Relaxed structures from a DFT study of these cases:
- tricarbonyl(trimethylenemethane)ruthenium adsorbed on a full inhibitor layer of 3-hexyne (bound by hexyne + H* → C6H11*; 2.8 per nm²) on wurtzite CoO(0001) with 5.7 bridging OH per nm² (a model of cobalt's native oxide)
- the reaction Ru(tmm)(CO)3 → C7H5O3Ru* + H* (by C-H scission, and then H2O leaves to the gas; Ru(tmm)(CO)3 = tricarbonyl(trimethylenemethane)ruthenium) at a full inhibitor layer of 3-hexyne (bound by hexyne + H* → C6H11*; 2.8 per nm²) on wurtzite CoO(0001) with 5.7 bridging OH per nm² (a model of cobalt's native oxide)
- the reaction O-H* + Ru(tmm)(CO)3 → O-Ru(CO)3(tmm·H)* (Ru(tmm)(CO)3 = tricarbonyl(trimethylenemethane)ruthenium) at a full inhibitor layer of 3-hexyne (bound by hexyne + H* → C6H11*; 2.8 per nm²) on wurtzite CoO(0001) with 5.7 bridging OH per nm² (a model of cobalt's native oxide)
- the reaction Ru(tmm)(CO)3 → Ru(tmm)(CO)2* + CO (Ru(tmm)(CO)3 = tricarbonyl(trimethylenemethane)ruthenium) at a full inhibitor layer of 3-hexyne (bound by hexyne + H* → C6H11*; 2.8 per nm²) on wurtzite CoO(0001) with 5.7 bridging OH per nm² (a model of cobalt's native oxide)
- tricarbonyl(trimethylenemethane)ruthenium adsorbed on a full inhibitor layer of 3-hexyne (bound by hexyne + H* → C6H11*; 2.8 per nm²), less one molecule per cell, on wurtzite CoO(0001) with 5.7 bridging OH per nm² (a model of cobalt's native oxide)
- the reaction O-H* + Ru(tmm)(CO)3 → O-Ru(CO)3(tmm·H)* (Ru(tmm)(CO)3 = tricarbonyl(trimethylenemethane)ruthenium) at a full inhibitor layer of 3-hexyne (bound by hexyne + H* → C6H11*; 2.8 per nm²), less one molecule per cell, on wurtzite CoO(0001) with 5.7 bridging OH per nm² (a model of cobalt's native oxide)
- the reaction Ru(tmm)(CO)3 → Ru(tmm)(CO)2* + CO (Ru(tmm)(CO)3 = tricarbonyl(trimethylenemethane)ruthenium) at a full inhibitor layer of 3-hexyne (bound by hexyne + H* → C6H11*; 2.8 per nm²), less one molecule per cell, on wurtzite CoO(0001) with 5.7 bridging OH per nm² (a model of cobalt's native oxide)
- the reaction Ru(tmm)(CO)3 → C7H5O3Ru* + H* (by C-H scission, and then H2O leaves to the gas; Ru(tmm)(CO)3 = tricarbonyl(trimethylenemethane)ruthenium) at a full inhibitor layer of 3-hexyne (bound by hexyne + H* → C6H11*; 2.8 per nm²), less one molecule per cell, on wurtzite CoO(0001) with 5.7 bridging OH per nm² (a model of cobalt's native oxide)

They can include metastable forms and reference structures, such as a clean host or a free molecule. Learned potentials proposed many of the starting structures, and made any amorphous part.

A slab (C18Co48H46O56), relaxed in r2SCAN+rVV10 with the first 40 atoms held:
168
Lattice="12.7368 0 0 -6.3684 11.0304 0 0 0 27.5" pbc="T T F"
H 1.754 0.906 6
H 8.122 0.905 6.001
H 0.161 3.662 6
H 6.529 3.664 6.001
H -1.429 6.42 6.001
H 4.937 6.42 6
H -3.023 9.176 6.001
H 3.343 9.177 6.001
O 1.616 0.841 6.953
O 7.983 0.842 6.953
O 4.662 0.851 7.036
O 11.029 0.853 7.035
O 0.023 3.599 6.952
O 3.07 3.609 7.035
O 6.391 3.6 6.953
O 9.437 3.61 7.036
O -1.568 6.356 6.953
O 1.477 6.366 7.035
O 4.799 6.357 6.953
O 7.845 6.368 7.035
O -3.161 9.113 6.953
O -0.115 9.124 7.035
O 3.206 9.114 6.953
O 6.253 9.125 7.036
Co -0.131 1.685 7.573
Co 6.237 1.686 7.574
Co -1.722 4.443 7.574
Co 4.645 4.444 7.574
Co -3.314 7.199 7.574
Co 3.053 7.201 7.574
Co -4.906 9.958 7.574
Co 1.461 9.959 7.574
Co 3.227 1.888 7.74
Co 9.595 1.89 7.74
Co 1.635 4.645 7.739
Co 8.002 4.647 7.74
Co 0.044 7.403 7.741
Co 6.411 7.405 7.739
Co -1.549 10.16 7.74
Co 4.818 10.162 7.739
O 6.335 1.821 9.529
O -0.067 1.852 9.515
O 4.75 4.538 9.514
O -1.645 4.607 9.514
O 3.154 7.341 9.526
O -3.245 7.353 9.519
O 1.557 10.049 9.516
O -4.814 10.126 9.506
O 3.219 1.841 9.697
O 9.536 1.879 9.696
O 1.623 4.619 9.694
O 7.956 4.633 9.713
O 0.029 7.352 9.701
O 6.368 7.389 9.694
O -1.547 10.127 9.697
O 4.776 10.162 9.706
Co 1.548 0.947 10.114
Co 7.921 0.865 10.124
Co -0.034 3.703 10.132
Co 4.742 6.386 10.113
Co -1.633 6.452 10.146
Co -3.208 9.209 10.117
Co 6.336 3.648 10.203
Co 3.154 9.173 10.185
Co 6.375 9.241 10.341
Co 4.797 0.929 10.413
Co 11.126 0.981 10.38
Co 3.195 3.684 10.391
Co 9.553 3.723 10.374
Co 1.614 6.45 10.416
Co 7.951 6.481 10.387
Co 0.016 9.187 10.413
O 7.987 0.65 12.027
O 1.504 0.897 12.032
O -0.053 3.654 12.05
O 4.818 6.186 12.018
O -3.238 9.176 12.033
O 6.396 3.542 12.146
O -1.674 6.412 12.067
O 3.241 9.089 12.122
O 3.157 3.656 12.346
O 6.375 9.245 12.324
O 4.794 0.916 12.392
O 11.062 1.024 12.381
O 9.551 3.726 12.368
O 1.639 6.446 12.387
O 7.893 6.506 12.395
O -0.011 9.153 12.377
Co -4.729 10.165 12.738
Co 6.514 1.704 12.823
Co 0.02 1.887 12.773
Co -1.538 4.643 12.777
Co 3.353 7.253 12.797
Co -3.169 7.413 12.776
Co 6.192 7.359 12.843
Co 4.71 10.151 12.849
Co 9.34 1.835 12.873
Co 4.849 4.472 12.865
Co 7.863 4.605 12.884
Co 1.687 9.97 12.889
Co 3.046 1.78 12.982
Co 1.476 4.544 13.03
Co -0.122 7.286 13.042
Co -1.702 10.048 13.021
O 1.404 2.634 14.088
O -0.168 5.435 14.097
O -1.834 8.191 14.105
O -3.401 10.91 14.116
O 7.892 1.937 14.213
O 4.757 7.55 14.176
H 7.81 2.769 14.71
H 4.731 8.385 14.668
H 2.5 8.586 14.652
H 5.27 3.179 14.79
O 7.494 4.56 14.831
O 4.425 10.293 14.8
H 1.332 2.563 15.044
C 5.134 4.251 14.994
H -0.286 5.416 15.05
H -2.011 8.27 15.047
C 2.162 9.582 14.969
H 3.008 4.191 15.066
H -5.133 8.919 15.084
H 0.099 9.083 15.173
C 6.333 4.919 15.294
C 3.241 10.42 15.311
H 0.804 0.33 15.423
C 2.904 0.018 15.465
H 4.938 0.412 15.645
H 3.691 5.712 15.592
C 3.822 4.628 15.656
H 6.893 6.909 15.689
C 0.883 9.557 15.773
H 9.788 1.423 15.864
H 0.537 10.579 15.941
C -4.83 10.835 16.047
C -5.201 9.354 16.088
C 4.003 0.291 16.191
C 6.402 6.097 16.227
C 9.507 0.481 16.344
H 6.511 9.212 16.434
H 5.412 6.446 16.513
H 8.484 0.598 16.7
H -4.526 8.796 16.742
H 1.372 7.792 16.932
H 1.484 0.228 17.053
H 11.494 0.173 17.149
C 3.664 4.152 17.099
C 1 8.807 17.099
H 3.753 3.066 17.151
H 8.246 5.447 17.162
C 10.465 0.2 17.505
H 2.687 4.432 17.503
C 7.239 5.74 17.459
H 0.034 8.733 17.607
C 4.062 0.429 17.689
H 5.684 1.874 17.664
H 4.43 4.582 17.748
H 1.699 9.305 17.776
H 6.204 0.217 17.956
H 3.277 1.107 18.045
H 6.797 4.911 18.015
H 3.879 10.271 17.98
H 7.308 6.599 18.129
C 5.417 0.942 18.168
H -2.513 10.498 18.179
H 10.379 0.979 18.264
H 5.416 1.126 19.244

A slab (C25Co48H52O59Ru), relaxed in r2SCAN+rVV10 with the first 40 atoms held:
185
Lattice="12.7368 0 0 -6.3684 11.0304 0 0 0 30" pbc="T T F"
H 1.754 0.906 6
H 8.122 0.905 6.001
H 0.161 3.662 6
H 6.529 3.664 6.001
H -1.429 6.42 6.001
H 4.937 6.42 6
H -3.023 9.176 6.001
H 3.343 9.177 6.001
O 1.616 0.841 6.953
O 7.983 0.842 6.953
O 4.662 0.851 7.036
O 11.029 0.853 7.035
O 0.023 3.599 6.952
O 3.07 3.609 7.035
O 6.391 3.6 6.953
O 9.437 3.61 7.036
O -1.568 6.356 6.953
O 1.477 6.366 7.035
O 4.799 6.357 6.953
O 7.845 6.368 7.035
O -3.161 9.113 6.953
O -0.115 9.124 7.035
O 3.206 9.114 6.953
O 6.253 9.125 7.036
Co -0.131 1.685 7.573
Co 6.237 1.686 7.574
Co -1.722 4.443 7.574
Co 4.645 4.444 7.575
Co -3.314 7.199 7.574
Co 3.053 7.201 7.575
Co -4.906 9.958 7.574
Co 1.461 9.959 7.574
Co 3.227 1.888 7.74
Co 9.595 1.89 7.74
Co 1.635 4.645 7.739
Co 8.002 4.647 7.74
Co 0.044 7.403 7.741
Co 6.411 7.405 7.74
Co -1.549 10.16 7.74
Co 4.818 10.162 7.739
O 6.336 1.81 9.527
O -0.069 1.878 9.525
O -1.653 4.61 9.507
O 4.762 4.553 9.507
O -3.226 7.348 9.53
O 3.131 7.317 9.542
O 1.582 10.045 9.505
O -4.818 10.138 9.51
O 3.215 1.824 9.693
O 9.541 1.845 9.678
O 1.614 4.6 9.711
O 7.921 4.657 9.693
O 0.015 7.341 9.711
O 6.357 7.393 9.696
O -1.567 10.131 9.689
O 4.769 10.154 9.707
Co 7.924 0.856 10.128
Co 1.535 0.956 10.137
Co 4.739 6.39 10.14
Co -3.218 9.209 10.129
Co 6.333 3.638 10.197
Co -0.068 3.717 10.177
Co -1.641 6.426 10.196
Co 3.158 9.156 10.205
Co 9.52 3.706 10.286
Co 6.374 9.244 10.345
Co 4.798 0.927 10.419
Co 11.132 0.975 10.386
Co 3.219 3.669 10.355
Co 1.594 6.433 10.424
Co 7.949 6.497 10.386
Co 0.018 9.207 10.357
O 8.012 0.638 12.022
O 4.801 6.19 12.047
O -3.241 9.173 12.047
O 1.481 0.967 12.061
O 6.415 3.516 12.131
O -0.116 3.799 12.114
O -1.613 6.334 12.137
O 3.231 9.063 12.141
O 9.454 3.673 12.223
O 3.266 3.645 12.312
O 0.002 9.245 12.307
O 6.382 9.257 12.327
O 4.809 0.931 12.392
O 11.096 1.037 12.382
O 7.909 6.541 12.391
O 1.563 6.422 12.456
Co -4.726 10.208 12.72
Co 6.545 1.684 12.829
Co 0.002 1.984 12.799
Co 1.565 4.489 12.842
Co 7.868 4.625 12.811
Co -3.122 7.404 12.777
Co 4.707 10.151 12.841
Co 9.359 1.823 12.877
Co 4.931 4.477 12.904
Co -1.694 4.577 12.938
Co 3.329 7.239 12.852
Co -0.129 7.389 12.856
Co 6.19 7.371 12.862
Co 1.7 9.982 12.931
Co 3.071 1.795 13.017
Co -1.698 10.075 13.03
O -1.728 8.209 14.04
O 1.411 2.792 14.061
O -3.399 10.961 14.094
O 7.92 1.892 14.225
O 4.756 7.538 14.197
H 7.868 2.735 14.706
H 4.725 8.363 14.705
H 2.495 8.602 14.7
H 5.544 3.12 14.779
O -2.015 4.175 14.791
O 7.707 4.548 14.781
O 4.422 10.306 14.777
H 1.164 2.932 14.984
C 5.366 4.179 15.009
H 9.786 4.3 15.003
H -1.859 8.224 14.994
H -5.088 8.893 14.992
C 2.16 9.602 15.002
H 0.71 0.309 15.244
H 3.266 3.932 15.246
C 6.544 4.893 15.268
C 3.252 10.436 15.317
C 2.81 0.071 15.444
O 1.556 6.353 15.401
H 0.172 8.948 15.354
H 3.834 5.536 15.635
H 7.093 6.89 15.616
C 4.076 4.477 15.743
C 0.585 5.784 15.691
H 4.816 0.529 15.792
H 9.925 1.403 15.919
C 0.918 9.559 15.871
H 0.477 10.558 15.949
C -4.953 10.844 15.925
C -5.26 9.351 15.975
C 3.838 0.373 16.249
C 6.601 6.089 16.17
H 6.434 9.169 16.24
C 9.561 0.475 16.372
H 5.606 6.436 16.44
H -0.551 2.13 16.518
Ru -0.899 4.972 16.475
H 8.538 0.648 16.705
C -1.777 6.589 16.729
H -4.611 8.841 16.689
H 1.268 0.258 16.912
C -0.031 2.941 17.017
O -2.25 7.616 16.993
H 1.051 2.865 17.069
H 8.448 5.462 17.117
C 4.081 4.09 17.221
H 1.772 8.079 17.211
H 5.133 11.008 17.202
H 4.393 3.053 17.344
C 1.148 8.972 17.268
C 7.442 5.765 17.409
C 10.471 0.078 17.541
H 10.046 3.014 17.471
C 3.745 0.477 17.748
H 3.084 4.196 17.656
H 0.204 8.688 17.739
H 4.763 4.717 17.797
H 1.644 9.689 17.924
H 3.151 1.353 18.042
H 5.701 1.391 18.008
C -2.11 3.79 17.955
H 6.999 4.953 17.991
H 3.797 10.153 17.972
C -0.696 3.652 18.06
H 7.521 6.643 18.052
H -3.158 10.64 18.151
H -0.685 10.675 18.229
H 10.442 0.833 18.327
C 5.117 0.558 18.408
C -0.026 4.859 18.473
H 1.057 4.868 18.496
H 10.109 4.394 18.69
H -0.508 5.491 19.209
H 5.031 0.696 19.487
O 3.431 6.956 21.895
C 3.987 7.522 22.693

A slab (C24Co48H52O58Ru), relaxed in r2SCAN+rVV10 with the first 40 atoms held:
183
Lattice="12.7368 0 0 -6.3684 11.0304 0 0 0 30" pbc="T T F"
H 1.754 0.906 6
H 8.122 0.905 6.001
H 0.161 3.662 6
H 6.529 3.664 6.001
H -1.429 6.42 6.001
H 4.937 6.42 6
H -3.023 9.176 6.001
H 3.343 9.177 6.001
O 1.616 0.841 6.953
O 7.983 0.842 6.953
O 4.662 0.851 7.036
O 11.029 0.853 7.035
O 0.023 3.599 6.952
O 3.07 3.609 7.035
O 6.391 3.6 6.953
O 9.437 3.61 7.036
O -1.568 6.356 6.953
O 1.477 6.366 7.035
O 4.799 6.357 6.953
O 7.845 6.368 7.035
O -3.161 9.113 6.953
O -0.115 9.124 7.035
O 3.206 9.114 6.953
O 6.253 9.125 7.036
Co -0.131 1.685 7.573
Co 6.237 1.686 7.574
Co -1.722 4.443 7.574
Co 4.645 4.444 7.575
Co -3.314 7.199 7.574
Co 3.053 7.201 7.575
Co -4.906 9.958 7.574
Co 1.461 9.959 7.574
Co 3.227 1.888 7.74
Co 9.595 1.89 7.74
Co 1.635 4.645 7.739
Co 8.002 4.647 7.74
Co 0.044 7.403 7.741
Co 6.411 7.405 7.74
Co -1.549 10.16 7.74
Co 4.818 10.162 7.739
O 6.335 1.813 9.526
O -0.069 1.877 9.527
O -1.655 4.608 9.509
O 4.762 4.553 9.507
O -3.225 7.347 9.53
O 3.131 7.317 9.541
O 1.582 10.047 9.504
O -4.815 10.139 9.509
O 3.212 1.823 9.692
O 9.544 1.849 9.678
O 1.612 4.6 9.711
O 7.921 4.657 9.693
O 0.016 7.34 9.712
O 6.361 7.392 9.696
O -1.566 10.129 9.689
O 4.772 10.158 9.707
Co 7.925 0.86 10.123
Co 1.534 0.956 10.143
Co 4.74 6.391 10.136
Co -3.217 9.207 10.131
Co 6.334 3.64 10.199
Co -0.069 3.717 10.179
Co -1.64 6.425 10.197
Co 3.161 9.158 10.199
Co 9.518 3.709 10.296
Co 6.377 9.245 10.343
Co 4.797 0.927 10.413
Co 11.131 0.978 10.391
Co 3.218 3.668 10.351
Co 1.595 6.433 10.425
Co 7.951 6.495 10.39
Co 0.02 9.207 10.358
O 8.013 0.644 12.015
O 4.803 6.191 12.041
O -3.241 9.169 12.048
O 1.478 0.963 12.066
O 6.413 3.515 12.133
O -0.117 3.797 12.117
O -1.608 6.331 12.137
O 3.239 9.066 12.134
O 9.447 3.676 12.233
O 3.263 3.641 12.307
O 0.01 9.246 12.309
O 6.387 9.257 12.323
O 4.808 0.93 12.384
O 11.092 1.04 12.388
O 7.913 6.535 12.398
O 1.567 6.42 12.458
Co -4.725 10.205 12.73
Co 6.542 1.681 12.824
Co 0.002 1.984 12.807
Co 1.565 4.486 12.842
Co 7.859 4.622 12.833
Co 3.333 7.243 12.846
Co -3.118 7.4 12.778
Co 4.714 10.154 12.841
Co 9.353 1.825 12.884
Co 4.927 4.476 12.894
Co -1.696 4.575 12.941
Co -0.124 7.388 12.859
Co 6.194 7.371 12.854
Co 1.713 9.987 12.918
Co 3.072 1.791 13.015
Co -1.696 10.072 13.023
O -1.72 8.203 14.039
O 1.414 2.792 14.067
O -3.39 10.955 14.087
O 7.907 1.878 14.228
O 4.76 7.553 14.184
H 7.84 2.716 14.716
H 4.731 8.384 14.684
H 2.467 8.619 14.724
H 5.436 3.156 14.825
O -2.016 4.169 14.794
O 7.664 4.508 14.801
O 4.454 10.27 14.784
H 1.175 2.934 14.992
C 5.307 4.231 15.014
H 9.782 4.277 15.004
H -1.849 8.214 14.994
H -5.081 8.966 15.02
C 2.169 9.638 14.999
H 3.179 4.192 15.1
C 6.508 4.908 15.268
H 0.124 9.132 15.284
C 3.281 10.445 15.309
C 2.905 0.089 15.442
H 0.808 0.384 15.39
O 1.485 6.425 15.423
H 3.884 5.727 15.533
H 4.93 0.527 15.608
H 7.144 6.889 15.589
C 4.003 4.65 15.659
C 0.539 5.819 15.718
C 0.895 9.699 15.816
H 0.535 10.732 15.84
H 10.015 1.413 15.883
C -5.179 9.393 16.027
C -4.828 10.879 16.009
C 6.603 6.12 16.145
C 3.996 0.402 16.157
C 9.613 0.504 16.343
H 6.527 9.233 16.344
H 5.622 6.518 16.393
H -0.54 2.135 16.538
Ru -0.93 4.975 16.495
H 8.594 0.719 16.661
C -1.817 6.588 16.741
H -4.508 8.84 16.686
H 1.472 0.259 17.019
C -0.044 2.954 17.048
O -2.283 7.618 17.005
H 1.038 2.899 17.12
C 3.83 4.281 17.131
H 8.393 5.41 17.144
H 1.465 8.157 17.235
C 1.006 9.147 17.239
H 5.158 10.991 17.21
H 3.818 3.2 17.264
H 10.018 2.995 17.448
C 7.401 5.776 17.408
C 10.493 0.09 17.531
H 2.887 4.681 17.509
H 5.64 2.039 17.622
C 4.06 0.545 17.654
H 4.636 4.689 17.744
H 0.019 9.057 17.7
H 6.205 0.399 17.921
C -2.155 3.773 17.948
H 1.614 9.795 17.872
H 3.249 1.191 18.013
H 6.9 5.005 17.997
H 7.518 6.663 18.033
H 3.786 10.178 17.964
C 5.399 1.102 18.128
C -0.742 3.65 18.08
H -2.476 10.603 18.134
H 10.472 0.852 18.311
C -0.098 4.866 18.51
H 0.983 4.886 18.561
H 10.044 4.367 18.677
H 5.39 1.291 19.203
H -0.607 5.488 19.237

A slab (C18Co48H46O56), relaxed in r2SCAN+rVV10 with the first 40 atoms held:
168
Lattice="12.7368 0 0 -6.3684 11.0304 0 0 0 27.5" pbc="T T F"
H 1.754 0.906 6
H 8.122 0.905 6.001
H 0.161 3.662 6
H 6.529 3.664 6.001
H -1.429 6.42 6.001
H 4.937 6.42 6
H -3.023 9.176 6.001
H 3.343 9.177 6.001
O 1.616 0.841 6.953
O 7.983 0.842 6.953
O 4.662 0.851 7.036
O 11.029 0.853 7.035
O 0.023 3.599 6.952
O 3.07 3.609 7.035
O 6.391 3.6 6.953
O 9.437 3.61 7.036
O -1.568 6.356 6.953
O 1.477 6.366 7.035
O 4.799 6.357 6.953
O 7.845 6.368 7.035
O -3.161 9.113 6.953
O -0.115 9.124 7.035
O 3.206 9.114 6.953
O 6.253 9.125 7.036
Co -0.131 1.685 7.573
Co 6.237 1.686 7.574
Co -1.722 4.443 7.574
Co 4.645 4.444 7.574
Co -3.314 7.199 7.574
Co 3.053 7.201 7.574
Co -4.906 9.958 7.574
Co 1.461 9.959 7.574
Co 3.227 1.888 7.74
Co 9.595 1.89 7.74
Co 1.635 4.645 7.739
Co 8.002 4.647 7.74
Co 0.044 7.403 7.741
Co 6.411 7.405 7.739
Co -1.549 10.16 7.74
Co 4.818 10.162 7.739
O 6.334 1.819 9.528
O -0.067 1.85 9.516
O 4.751 4.537 9.514
O -1.646 4.607 9.514
O 3.154 7.338 9.526
O -3.245 7.352 9.52
O 1.561 10.05 9.516
O -4.81 10.125 9.505
O 3.219 1.838 9.696
O 9.538 1.882 9.696
O 1.619 4.62 9.694
O 7.955 4.634 9.714
O 0.032 7.354 9.7
O 6.372 7.387 9.694
O -1.545 10.127 9.698
O 4.779 10.162 9.706
Co 1.548 0.944 10.114
Co 7.923 0.866 10.122
Co -0.036 3.703 10.131
Co 4.745 6.386 10.111
Co -1.631 6.454 10.143
Co -3.205 9.209 10.12
Co 6.337 3.647 10.204
Co 3.158 9.171 10.184
Co 6.38 9.239 10.341
Co 4.797 0.928 10.414
Co 11.125 0.98 10.382
Co 3.193 3.682 10.384
Co 9.552 3.724 10.377
Co 1.614 6.451 10.42
Co 7.952 6.479 10.394
Co 0.019 9.188 10.415
O 7.991 0.658 12.025
O 1.503 0.888 12.033
O 4.824 6.189 12.015
O -3.231 9.17 12.036
O 6.394 3.543 12.146
O -0.056 3.649 12.051
O -1.664 6.411 12.065
O 3.251 9.086 12.121
O 3.151 3.651 12.337
O 6.383 9.24 12.323
O 4.796 0.917 12.393
O 11.06 1.025 12.384
O 9.546 3.732 12.372
O 1.644 6.447 12.392
O 7.9 6.504 12.403
O -0.001 9.155 12.379
Co -4.722 10.156 12.745
Co 6.514 1.704 12.823
Co 0.021 1.883 12.775
Co -1.54 4.643 12.777
Co 3.36 7.251 12.801
Co -3.156 7.409 12.779
Co 4.722 10.15 12.844
Co 9.34 1.84 12.876
Co 4.841 4.469 12.851
Co 7.856 4.604 12.899
Co 6.196 7.355 12.851
Co 1.701 9.974 12.879
Co 3.045 1.774 12.977
Co 1.474 4.538 13.028
Co -0.115 7.286 13.045
Co -1.695 10.043 13.023
O 1.409 2.626 14.092
O -0.165 5.427 14.098
O -1.818 8.184 14.11
O -3.392 10.899 14.114
O 7.888 1.942 14.214
O 4.76 7.545 14.18
H 7.798 2.77 14.717
H 4.732 8.386 14.664
H 2.475 8.619 14.682
H 5.21 3.2 14.777
O 7.452 4.561 14.841
O 4.463 10.258 14.799
H 1.345 2.559 15.049
H 2.957 4.309 14.981
C 5.088 4.273 14.988
C 2.175 9.634 14.976
H -0.277 5.41 15.051
H -1.989 8.251 15.054
H -5.074 8.902 15.115
H 0.085 9.243 15.16
C 6.292 4.924 15.301
C 3.279 10.445 15.296
H 0.829 0.315 15.441
C 2.931 0.023 15.463
H 4.962 0.434 15.594
C 3.771 4.675 15.621
H 3.691 5.766 15.607
H 6.875 6.902 15.739
H 9.919 1.453 15.789
C 0.884 9.697 15.756
H 0.592 10.742 15.882
C -5.151 9.346 16.114
C -4.794 10.831 16.061
C 4.041 0.317 16.163
C 9.584 0.542 16.293
C 6.368 6.084 16.256
H 5.38 6.441 16.541
H 6.561 9.197 16.457
H 8.564 0.721 16.631
H -4.473 8.8 16.776
H 3.526 3.043 17.02
C 3.527 4.134 17.028
H 1.25 7.948 16.986
H 11.542 0.144 17.13
H 1.526 0.23 17.065
C 0.938 8.99 17.11
H 8.19 5.382 17.195
H 2.564 4.473 17.42
C 10.513 0.249 17.475
H 5.588 2.097 17.548
C 7.186 5.689 17.489
H -0.038 8.995 17.603
C 4.142 0.478 17.655
H 4.306 4.461 17.722
H 6.304 0.515 17.845
H 1.657 9.469 17.778
H 3.297 1.061 18.038
H 6.722 4.857 18.024
H 3.865 10.355 17.985
C 5.447 1.151 18.075
H 10.472 1.062 18.202
H 7.265 6.531 18.177
H -2.296 10.535 18.159
H 5.462 1.353 19.148

A slab (C25Co48H52O59Ru), relaxed in r2SCAN+rVV10 with the first 40 atoms held:
185
Lattice="12.7368 0 0 -6.3684 11.0304 0 0 0 30" pbc="T T F"
H 1.754 0.906 6
H 8.122 0.905 6.001
H 0.161 3.662 6
H 6.529 3.664 6.001
H -1.429 6.42 6.001
H 4.937 6.42 6
H -3.023 9.176 6.001
H 3.343 9.177 6.001
O 1.616 0.841 6.953
O 7.983 0.842 6.953
O 4.662 0.851 7.036
O 11.029 0.853 7.035
O 0.023 3.599 6.952
O 3.07 3.609 7.035
O 6.391 3.6 6.953
O 9.437 3.61 7.036
O -1.568 6.356 6.953
O 1.477 6.366 7.035
O 4.799 6.357 6.953
O 7.845 6.368 7.035
O -3.161 9.113 6.953
O -0.115 9.124 7.035
O 3.206 9.114 6.953
O 6.253 9.125 7.036
Co -0.131 1.685 7.573
Co 6.237 1.686 7.574
Co -1.722 4.443 7.574
Co 4.645 4.444 7.575
Co -3.314 7.199 7.574
Co 3.053 7.201 7.575
Co -4.906 9.958 7.574
Co 1.461 9.959 7.574
Co 3.227 1.888 7.74
Co 9.595 1.89 7.74
Co 1.635 4.645 7.739
Co 8.002 4.647 7.74
Co 0.044 7.403 7.741
Co 6.411 7.405 7.74
Co -1.549 10.16 7.74
Co 4.818 10.162 7.739
O 6.338 1.827 9.526
O -0.074 1.873 9.513
O -1.63 4.624 9.515
O 4.766 4.557 9.514
O 3.151 7.334 9.536
O -3.238 7.355 9.518
O 1.533 10.024 9.522
O -4.843 10.12 9.496
O 3.251 1.863 9.689
O 9.533 1.882 9.692
O 1.629 4.611 9.696
O 7.969 4.645 9.709
O 0.028 7.332 9.706
O 6.354 7.401 9.698
O -1.528 10.126 9.701
O 4.748 10.153 9.704
Co 1.564 0.96 10.024
Co 7.92 0.85 10.095
Co -3.21 9.225 10.07
Co -0.033 3.723 10.162
Co 6.349 3.659 10.191
Co 4.741 6.393 10.152
Co -1.639 6.455 10.188
Co 3.134 9.164 10.209
Co 4.809 0.928 10.414
Co 11.123 0.972 10.361
Co 3.213 3.705 10.401
Co 9.571 3.733 10.366
Co 1.614 6.435 10.425
Co 7.944 6.496 10.376
Co 0.006 9.152 10.448
Co 6.349 9.25 10.359
O 1.581 0.903 11.93
O 7.993 0.637 11.996
O -3.275 9.23 11.975
O 6.452 3.56 12.131
O -0.046 3.667 12.084
O 4.808 6.193 12.065
O -1.716 6.462 12.114
O 3.175 9.091 12.153
O 9.615 3.752 12.345
O 6.318 9.286 12.347
O 4.824 0.9 12.403
O 11.092 0.994 12.358
O 3.199 3.71 12.35
O 1.628 6.412 12.408
O 7.853 6.541 12.379
O -0.054 9.06 12.424
Co 0.081 1.84 12.646
Co -4.759 10.194 12.699
Co 6.55 1.712 12.797
Co 9.372 1.835 12.795
Co 7.938 4.636 12.839
Co 3.313 7.255 12.812
Co -3.23 7.485 12.762
Co 3.095 1.801 12.901
Co 4.909 4.456 12.886
Co -1.492 4.718 12.879
Co 6.158 7.398 12.863
Co 1.602 9.974 12.899
Co 4.63 10.14 12.922
Co -1.726 10.03 12.994
Co 1.454 4.55 13.109
Co -0.125 7.175 13.105
O 1.509 2.585 13.998
O -2.053 8.317 14.146
O -3.504 10.923 14.142
O 7.954 1.967 14.158
O 4.69 7.615 14.18
O -0.234 5.442 14.265
H -0.536 3.127 14.427
H 7.897 2.82 14.627
H 10.432 3.054 14.701
H 4.611 8.407 14.73
H 2.233 8.744 14.724
H 0.446 0.067 14.827
H 5.64 2.992 14.755
O 7.69 4.584 14.816
H 1.555 2.304 14.916
H -2.499 8.664 14.925
O 4.203 10.43 14.854
C 5.379 4.029 14.994
C 1.923 9.753 15.019
C -1.322 2.809 15.109
H 11.484 1.722 15.218
H 7.607 8.748 15.17
H 3.35 3.496 15.299
C 6.487 4.845 15.25
H -0.095 9.143 15.279
C 2.489 0.116 15.424
C 3.016 10.564 15.359
H 3.664 5.204 15.47
H 6.826 6.898 15.505
H 0.164 10.833 15.608
C 4.061 4.216 15.713
C -5.323 10.826 15.708
C 0.601 9.838 15.763
H 9.587 1.547 15.99
C 7.224 9.345 16.005
H 4.364 0.768 16.083
C 6.401 6.084 16.092
H 6.17 9.1 16.141
C 1.351 6.424 16.253
H 5.368 6.353 16.302
O 2.393 6.89 16.266
C 3.333 0.561 16.373
C 9.269 0.602 16.417
C -1.115 3.467 16.425
H 9.661 4.319 16.38
Ru -0.365 5.624 16.421
H 0.662 0.398 16.535
H 0.989 2.994 16.487
C -1.584 7.12 16.466
H 8.232 0.742 16.712
O -2.355 7.854 16.893
H -4.959 9.051 16.899
C 0.181 3.499 17.001
C -2.157 4.244 16.954
H 8.28 5.856 17.143
C 4.106 4.046 17.232
H 11.194 0.168 17.31
C 0.617 9.54 17.269
C 7.22 5.933 17.377
H 4.569 3.094 17.501
H 1.162 8.625 17.497
C 10.151 0.257 17.618
H -0.401 9.434 17.646
H 3.099 4.065 17.658
H 4.678 4.842 17.71
C 2.973 0.759 17.818
H 1.087 10.337 17.844
H 6.929 5.044 17.941
H 2.761 1.815 18.027
H -2.252 4.418 18.019
H 7.078 6.805 18.018
H 2.056 0.216 18.058
H 0.295 3.511 18.079
H 3.488 10.338 18.072
C -0.258 5.883 18.265
H 10.082 1.034 18.381
H 5.027 0.777 18.53
H -2.146 10.248 18.692
C 4.075 0.296 18.768
O -0.157 6.075 19.39
H 3.829 0.534 19.805
